| compound | symmetry | system | method | remark | result |
|---|---|---|---|---|---|
| bare Ru(0001) | - | band of the in-plane vibration of H bonded to three Ru (the lower in wavenumber of 2 such; one mode per cell) at the reacting site before the step SiH3* → SiH2* + H* (earlier: SiH4 dissociates at its bond to H), 1.0 nm² cell | r2SCAN+rVV10 | such values missed their lab check in r2SCAN+rVV10; other bonds also changed, which the equation doesn't show | ν̃_harm 689 1/cm; ν̃_harm with H replaced by ²H 488 1/cm |
| Cr monomer at an A step (square microfacet) on Pd(111) | - | - | DFT (PBEsol) | - | energy change on moving from the terrace to the foot of the step -1.036 eV |
| the second transition state in the aqueous cleavage of the Si-Si bond of SiH2(SiH3)-SiH3 (a cluster model of silicon) by HF | - | 2 further explicit waters, etchant at 1 mol/L, associative path; at this point: Si-Si breaks and H transfer | ωB97M-V/SMD//B3LYP-D4 | - | Si(central)–Si(leaving) Wiberg index 0.58; IAO atomic charge at the Si centre 0.67 e; IAO charge on the leaving Si -0.02 e |
| Rh in place of one Ni atom 5.2 Å below the ferromagnetic Ni(100) surface | - | - | BEEF-vdW on rescaled rev-vdW-DF2 geometries | the same calculation in rev-vdW-DF2 missed its lab check on pure metals | substitution energy ΔE$_{sub}$ (Rh source: solid Rh, Ni sink: bulk ferromagnetic Ni) 0.11 eV |
| zinc blende ZnSe | F$\bar{4}$3m, cubic | P$_\text{Se}$, q = -1, without phonon-carrier scattering | r2SCAN + T-matrix and Boltzmann transport | this method missed its lab check on dopants that give free carriers; the defect's scattering is probably a little low | defect concentration at which κ$_{latt}$(300 K) is 10% below its defect-free value 8.6e+19 per cm³ |
| amorphous indium gallium zinc oxide with an atomic ratio of In:Ga:Zn = 2:1:3 | - | Zn atom (bonded to 4 O at 1.92 to 2.10 Å), quenched structure 3, no defects | LAK on r2SCAN geometries | such values missed their lab check; a learned potential made the glass | electric quadrupole interaction constant C_Q(⁶⁷Zn) -25.0 MHz |
| the reaction CH3N(CH3)CH2CH2* → CH3N(CH3)CHCH2* + H* on Al-terminated Ni2Al3(10-11) | - | - | r2SCAN+rVV10//rev-vdW-DF2 | not checked against measurements | energy of reaction with all species adsorbed separately -0.05 eV |
| GaSb (110) surface, otherwise clean | - | reaction AsH3(g) + CH3* → AsH2* + CH4(g) (exchange with a surface group; the molecule's H atom bonds to the surface group's C atom, and the rest of the molecule stays on the surface) at a surface Ga atom, H adsorbed on a neighbouring Sb atom, 1.58 nm² slab cell | r2SCAN+rVV10 | not checked against measurements | energy barrier measured from the adsorbed state 1.08 eV; transition-state energy relative to the separated reactants 0.39 eV; ΔE‡_rev (adsorbed products) 1.55 eV |